DFT results

| Formula | Case | Functional | Remark | Free energy of adsorption with harmonic vibrational contributions at 200 °C and 10 Pa [eV] | Free energy of adsorption with harmonic vibrational contributions at 300 °C and 10 Pa [eV] | Free energy of adsorption with harmonic vibrational contributions at 400 °C and 10 Pa [eV] |
|---|---|---|---|---|---|---|
| BHF₂ adsorbate on Mo(110) | - | RPBE//rev-vdW-DF2 | the same calculation in rev-vdW-DF2 missed its lab check on binding energies | 0.70 | 0.95 | 1.21 |
| HCl adsorbate on the silicon-terminated (111) face of TiSi₂ in the C54 structure | - | r2SCAN+rVV10//rev-vdW-DF2 | the same calculation in rev-vdW-DF2 missed its lab check on binding energies | 0.73 | 0.92 | 1.10 |
| O2 adsorbed on Ir(111) | - | rev-vdW-DF2 | this method missed its lab check on binding energies | -0.36 | -0.11 | 0.14 |
| SiF₂(CH₃)₂ adsorbate on Ru(0001) | - | optB88-vdW//rev-vdW-DF2 | the same calculation in rev-vdW-DF2 missed its lab check on binding energies | 0.66 | 0.89 | 1.11 |
| EtCpH adsorbed on Rh(111) | EtCpH: 1-ethylcyclopentadiene | optB88-vdW//rev-vdW-DF2 | the same calculation in rev-vdW-DF2 missed its lab check on binding energies | -0.95 | -0.65 | -0.35 |
| MoOBr₃ adsorbate on the Si termination of hexagonal MoSi₂(101̄1) | - | optB88-vdW//rev-vdW-DF2 | the same calculation in rev-vdW-DF2 missed its lab check on binding energies; the surface itself rearranges; some starts fell apart, so it may be short-lived | -1.86 | -1.54 | -1.23 |